Computed values

HSE03 predicts that TaWAl2 in Pm (remark: without LO-TO splitting) has a highest-frequency Γ mode without LO–TO splitting of 372 cm^-1.
PET-OMat-S (machine-learned potential) gives VCo3Te4 in P-43m (remark: without LO-TO splitting) a highest-frequency Γ mode without LO–TO splitting of 275 cm^-1.